We ran r²SCAN ΔSCF on r²SCAN+rVV10 geometries on a surface Hf atom (bonded to 6 O, and to Co of the adsorbate; 1.1 Å below the adsorbate-free surface's top heavy atom) beside intact adsorbed CoCp(CO)2 on bare, unpassivated (001) surface of the monoclinic polymorph of HfO₂ (adsorbed at a surface density of 0.95 × 10¹⁴ per cm²) (remark: its lab check passed, but had no case like this; the surface is metastable, as it has a lower form; its calibration, in a metal, may not carry over; a bond of the surface opens; less sure, as electrons probably drifted into a level that the hole pulls down; less sure for a transition metal in a compound) and found that its Hf 4f7/2 core ionization energy (relative to the vacuum level of the surface with no adsorbate, calibrated using one experimental peak) is 21.81 eV.